Simulation summary

At the GGA-PBEsol level, GaAl3N2Sb2 (space group Cmm2) shows an E_form of -0.3 eV per atom. According to GGA-PBEsol, calcium metaantimonate (space group C2/m) has an E_form of -1.8 eV per atom. At the r²SCAN level, NiAg2Si (space group I4/mmm) shows an E_form of 0.2 eV per atom. According to r²SCAN, HfZr3N (space group Pm-3m) has an E_form of -0.8 eV per atom. According to r2SCAN-L, VAl (space group R-3m) has an E_form of -0.1 eV per atom. At the r²SCAN level, Cs2AsCl5 (space group I4mm) shows an E_form of -1.6 eV per atom. According to LDA, Ti2Fe3S4 (space group Cm) (remark: doubtful: it includes the strain energy of another functional's geometry) has an E_form of -0.8 eV per atom. According to r²SCAN, Cd2SeS (space group C2/m) has an E_form of -0.7 eV per atom. According to GGA-PBEsol, La2CoNiO6 (space group R-3) (remark: doubtful) has an E_form of -2.3 eV per atom. According to HSE, InGa2BAs4 (space group R3m) has an E_form of -0.1 eV per atom. Experimentally, AuSn (hexagonal, P63/mmc) has a formation enthalpy of -30.5 kJ/mol (298 K). According to SevenNet-0 (machine-learned potential), AuSn (space group Pnma) has an E_form of -0.2 eV per atom. At the GGA-PBEsol level, K2Pt3Te4 (space group Fmmm) shows an E_form of -0.5 eV per atom.